{"compound": "triclinic Tc2La2O9", "space_group": "P-1", "method": "HSE06", "computed band gap [eV]": 1.01}
{"compound": "Sm3Si2O6Cl5", "space_group": "C2/m", "method": "HSE06", "remark": "4f levels left out", "computed band gap [eV]": 6.07}
{"compound": "hexagonal GaMnCrC", "space_group": "P-6m2", "method": "r2SCAN", "computed band gap [eV]": 0.00}
{"compound": "cubic BiGaZr6", "space_group": "Pm-3", "method": "r2SCAN", "computed band gap [eV]": 0.00}
{"compound": "Na2LiTaS4", "space_group": "P-42m", "method": "HSE06", "computed band gap [eV]": 4.16}
{"compound": "monoclinic C4H12N2O10Se2V2", "space_group": "P2_1/c", "method": "HSE06", "computed band gap [eV]": 4.24}
{"compound": "orthorhombic Pb2BaTlCl8", "space_group": "Pmmm", "method": "r²SCAN+rVV10", "computed band gap [eV]": 0.25}
{"compound": "monoclinic Ni6P7O24", "space_group": "P2_1/m", "method": "HSE06", "computed band gap [eV]": 0.00}
{"compound": "monoclinic SnAg2Se2", "space_group": "C2/c", "method": "HSE06", "computed band gap [eV]": 0.07}
{"compound": "SrCaH4", "space_group": "Pnma", "method": "HSE06", "computed band gap [eV]": 4.06}
{"compound": "monoclinic AuFr2OH", "space_group": "P2_1/m", "method": "HSE06", "computed band gap [eV]": 2.74}
{"compound": "hexagonal KFr2As", "space_group": "P6_3/mmc", "method": "r²SCAN+rVV10", "computed band gap [eV]": 0.07}
{"compound": "monoclinic GaRbCs2O3", "space_group": "C2/m", "method": "HSE06", "computed band gap [eV]": 4.16}
{"compound": "RbCaBr2F", "space_group": "P4/mmm", "method": "HSE06", "computed band gap [eV]": 5.85}
{"compound": "monoclinic Al2HgGeI8", "space_group": "C2/m", "method": "r²SCAN+rVV10", "computed band gap [eV]": 1.88}
{"compound": "trigonal In2Mg2Te5", "space_group": "P-3m1", "method": "HSE06", "computed band gap [eV]": 1.12}